DFT results

crystal  space group  method  result
CuInZrS3  Cmcm  r2SCAN  electronic permittivity 11.2; refractive index 3.34; birefringence 0.291; reflectance below the gap 0.291; electronic polarisability 23.4 Å³ per formula unit; highest polar longitudinal frequency 328 cm-1
triclinic La2GeO4(CO3)  P-1  r2SCAN  electronic permittivity 3.57; ionic permittivity 10.6; refractive index 1.89; birefringence 0.087; reflectance below the gap 0.095; electronic polarisability 16.2 Å³ per formula unit
tetragonal Mg2SeS  I-42d  HSE06  electronic permittivity 3.98; refractive index 2.00; birefringence 0.001; reflectance below the gap 0.111; electronic polarisability 11.6 Å³ per formula unit
tetragonal Ba3Hf2Se7  I4/mmm  r2SCAN and r2SCAN+rVV10  electronic permittivity 7.90; ionic permittivity 39.1; refractive index 2.81; birefringence 0.158; reflectance below the gap 0.226; electronic polarisability 59.1 Å³ per formula unit
monoclinic BaZr2F10  C2/c  r2SCAN  electronic permittivity 2.32; ionic permittivity 5.73; refractive index 1.52; birefringence 0.011; reflectance below the gap 0.043; electronic polarisability 14.6 Å³ per formula unit
alpha-AgF2  Pbca  r2SCAN and HSE06  electronic permittivity 3.77; ionic permittivity 3.84; refractive index 1.94; birefringence 0.518; reflectance below the gap 0.103; electronic polarisability 4.80 Å³ per formula unit
MgInGaSe4  I-4  r2SCAN and r2SCAN+rVV10  electronic permittivity 6.07; ionic permittivity 2.90; refractive index 2.46; birefringence 0.044; reflectance below the gap 0.179; electronic polarisability 27.7 Å³ per formula unit
rhombohedral Cs2Sn(IO3)6  R-3  r2SCAN  electronic permittivity 3.62; ionic permittivity 6.35; refractive index 1.90; birefringence 0.025; reflectance below the gap 0.097; electronic polarisability 52.5 Å³ per formula unit
CaVO2  R-3m  HSE06  electronic permittivity 4.45; refractive index 2.11; birefringence 0.054; reflectance below the gap 0.127; electronic polarisability 5.92 Å³ per formula unit
orthorhombic Sr3Fe2O5  Immm  HSE06  electronic permittivity 4.39; refractive index 2.09; birefringence 0.213; reflectance below the gap 0.125; electronic polarisability 18.4 Å³ per formula unit
NiInGaF6  P312  r2SCAN+U and HSE06  electronic permittivity 2.49; ionic permittivity 9.23; refractive index 1.58; birefringence 0.001; reflectance below the gap 0.050; electronic polarisability 11.2 Å³ per formula unit
tetragonal Ca2CuO2F2  I4/mmm  PBEsol+U  electronic permittivity 5.32; ionic permittivity 7.50; refractive index 2.31; birefringence 0.830; reflectance below the gap 0.156; electronic polarisability 12.2 Å³ per formula unit
orthorhombic silicon diphosphide  Pnma  HSE06  electronic permittivity 8.10; refractive index 2.85; birefringence 0.542; reflectance below the gap 0.230; electronic polarisability 10.4 Å³ per formula unit
alpha-calcium silicon nitride  -  r2SCAN  electronic permittivity 4.62; ionic permittivity 10.1; refractive index 2.15; birefringence 0.016; reflectance below the gap 0.133; electronic polarisability 6.30 Å³ per formula unit
CsMgH3  R-3m  HSE06  electronic permittivity 3.38; refractive index 1.84; birefringence 0.001; reflectance below the gap 0.087; electronic polarisability 8.78 Å³ per formula unit
tetragonal FeIn2O4  I41/amd  r2SCAN+U and PBEsol+U  electronic permittivity 4.83; ionic permittivity 10.1; refractive index 2.20; birefringence 0.055; reflectance below the gap 0.140; electronic polarisability 12.2 Å³ per formula unit